r2SCAN+rVV10 run on NbCuK2Se4 (space group Fddd, No. 70) finished: density = 4.02 g/cm³, energy above competing phases = -4 meV/atom, cohesive energy = 4.02 eV/atom
r²SCAN run on Sn2Ti3 (space group P4/mbm, No. 127), no spin finished: density = 6.53 g/cm³, cohesive energy = 4.38 eV/atom, states at Fermi level = 0.877 per eV per atom
rev-vdW-DF2 run on TbNaSe2 (space group R-3m, No. 166) finished: density = 5.53 g/cm³, energy above competing phases = -116 meV/atom
r²SCAN run on Ga5Rh6Cr (space group Cmmm, No. 65) finished: density = 10.36 g/cm³, energy above competing phases = -3 meV/atom, cohesive energy = 4.84 eV/atom, states at Fermi level = 0.33 per eV per atom
r²SCAN run on Ir3Ce (space group R-3m, No. 166) finished: density = 16.73 g/cm³, energy above competing phases = -17 meV/atom, cohesive energy = 6.99 eV/atom, states at Fermi level = 0.76 per eV per atom
vdW-DF3-opt2 run on CsSbCl4 (space group P-1, No. 2) finished: density = 3.46 g/cm³
r²SCAN run on Fe3Tc7 (space group P2_1, No. 4) finished: density = 10.48 g/cm³, energy above competing phases = 86 meV/atom, cohesive energy = 5.69 eV/atom, states at Fermi level = 0.91 per eV per atom
r2SCAN+D4 run on Sb4Te3Se3 (space group Cm) finished: density = 6.06 g/cm³, energy above competing phases = 4 meV/atom